1. hydrogen interstitial (H_i) in amorphous In-Al oxide with In:Al = 2:1: DFT-HSE06 (remark: a learned potential made the glass; not checked against measurements) SD over sites of the lowest one-hop proton transfer barrier to another O, charge state +1 0.20 eV
2. reaction Pt(CH3)3(Cp)* → Pt(CH2)(CH3)2(Cp)* + H* on Pt(111): harmonic transition-state theory on rev-vdW-DF2 (remark: this method missed its lab check on barriers) base-10 logarithm of the forward reaction rate constant in s⁻¹ at 200 °C 4.6, base-10 logarithm of the forward reaction rate constant in s⁻¹ at 300 °C 6.0, base-10 logarithm of the forward reaction rate constant in s⁻¹ at 400 °C 7.0, log10 of the reaction probability per incident gas molecule at 300 °C -1.1
3. BPSG with an atomic ratio B:P:Si = 3:2:14 (modeled as Si₂₈B₆P₄O₇₅), reaction B-O + H2S → B-SH + H-O of one molecule with one B-O bond, at one 1.37 Å bond picked for a low transition state, with the attacked B bonded to 3 O, and the leaving O to 1 B and 1 Si at an angle of 118° to the bond: transition-state theory on r²SCAN+rVV10 (remark: not checked against measurements; the glass is a bond-switching model; the attacked bond doesn't fully break; a higher saddle may lie on the way; no tunnelling or back reaction) log10 of the frequency factor in s⁻¹ at 900 °C, zero-point term included 11.7
4. reaction Al(acac)Cl2* → Al(acac)Cl* + Cl* on Al/Cu-terminated η2-CuAl(001) (axes b < c < a), acac: acetylacetonate: harmonic transition-state theory on optB88-vdW//rev-vdW-DF2 (remark: the same calculation in rev-vdW-DF2 missed its lab check on barriers; the saddle has no imaginary mode on a rigid slab) base-10 logarithm of the forward reaction rate constant in s⁻¹ at 200 °C 12.3, base-10 logarithm of the forward reaction rate constant in s⁻¹ at 300 °C 12.3, base-10 logarithm of the forward reaction rate constant in s⁻¹ at 400 °C 12.4, log10 kb (s⁻¹ per site, unit coverages) at 300 °C 9.4, log10 of the reaction probability per incident gas molecule at 300 °C 0.0
5. Al₃Y (P6₃/mmc, hexagonal), random distribution of yttrium vacancies, 6.2 per 100 lattice sites, or 25% of the Y sites, atoms at rest, averaged over directions: LDA + Kubo-Greenwood on PBEsol geometries (remark: a cell changed shape, which a film might not allow) ρ_res 77.3 uOhm cm, specific residual resistivity of the defects ρ0/c 12 μΩ cm per % of sites
6. rutile GeO₂ (P42/mnm) doped with Sn on 2.08% of the Ge sites (7.5×10²⁰ cm⁻³), periodic array of neutral dopants, at the undoped r2SCAN lattice, site symmetry mmm: DFT-r2SCAN (remark: not checked against measurements) average Sn nearest-neighbor distance 2.007 Å, shortest Sn nearest-neighbor distance 2.006 Å, longest bond length around Sn 2.008 Å, magnitude of the Sn off-centring from the lattice site 0.00 Å, average nearest-neighbor distance of the replaced atom in the undoped crystal 1.888 Å
7. clean β-Ga₂O₃(010) slab, Cl atom (bonded to 2 Ga of the surface; one of 2 alike) of reacted Si2Cl6 (split into Cl4Si2 (on O) and 2 × Cl (on Ga)), coverage 0.73 per nm²: HSE06 ΔSCF on r²SCAN+rVV10 geometries (remark: not checked against measurements; the surface is metastable, as it has a lower form; other products may be lower) Cl 2p3/2 binding energy shift relative to Cl bonded to Si in gas-phase Si₂Cl₆ -1.17 eV
8. a-InGaZnO (In:Ga:Zn = 1:3:6), Ga atom (bonded to 4 O; 2.78 Å from the defect) at an O vacancy (charge +2; the missing O was bonded to 1 Ga and 2 Zn; nearest metals Zn at 1.8 Å, Ga at 2.4 Å, Zn at 2.5 Å, Zn at 2.7 Å and Ga at 2.8 Å): DFT-r2SCAN (remark: such values missed their lab check; a learned potential made the glass; includes a lasting rearrangement of the glass) ⁷¹Ga quadrupolar coupling constant C_Q 11.8 MHz, EFG asymmetry parameter η 0.24